Simulation summary

Formula  Symmetry  Functional  G_H [GPa]  VRH Young's modulus [GPa]  Hill-averaged Poisson ratio
monoclinic V₂Al₃  C2/m  PBEsol  89.76  220.8  0.230